Calculations on a complex of Cd at the Ga position and In at the Ga position (Cd_Ga–In_Ga) in wurtzite gallium(III) nitride [P6_3mc] (charge 0, spin 1/2, about Cs symmetry, nucleus: Ga with 4 N at 1.93 to 1.95 Å, 1.95 Å from the atom with the most spin, mean of 2 alike) with PBEsol on HSE06 geometries yield a nuclear quadrupole coupling constant (NQCC) of gallium-69 of 10.1 MHz and a site spin magnetisation (Voronoi-cell integration) of 0.000 electrons.